Simulation summary

Q: What does DFT-r2SCAN give for Au_Ga at the As core of the 90° Shockley partial dislocation in gallium monoarsenide in No. 216 (Burgers vector 1/6⟨112⟩, line along ⟨110⟩, glide plane (111), core structure: glide set, with the double-period reconstruction, one defect per 16.0 Å of line)?
A: The distance between Au and its closest neighboring atom at the core, charge -2 is 2.49 Å, the Löwdin atomic charge of Au at the dislocation core (defect charge state -2) is 0.61 e, the separation between the most favourable binding site and the centre of the dislocation core in charge state -2 is 0.8 Å and the ΔV/V (Voronoi) of its most favorable site in the clean core (q = -2) is 3.0 %.

Q: What does DFT-r2SCAN give for interstitial Au at the 90° Shockley partial in Si in Fd-3m (Burgers vector 1/6⟨112⟩, line along ⟨110⟩, glide plane (111), core structure: glide set, with the double-period reconstruction, one defect per 15.4 Å of line)?
A: The distance between Au and its closest neighboring atom at the core, charge +1 is 2.42 Å, the Löwdin atomic charge of Au at the dislocation core (defect charge state +1) is 0.66 e, the separation between the most favourable binding site and the centre of the dislocation core in charge state +1 is 1.6 Å and the ΔV/V (Voronoi) of its most favorable site in the clean core (q = +1) is 1.7 %.